DFT results

Crystal; Symmetry; System; Theory; Remark; Result
Mo1 N2; No. 187; (10-12) surface, MoN-terminated, with N beneath, from the bulk band edges; r²SCAN; -; EA 3.13 eV
polar orthorhombic HfO2; -; P(i) diffusion, q=+5; RPA+ on r2SCAN's orbitals; this method missed its lab check; activation energy for migration along [0 0 1] 1.44 eV